Computed values

compound; space group; functional; volume [A^3/atom]
ordered Si0.5Ge0.5S; Cm; r2SCAN+D3(BJ); 22.9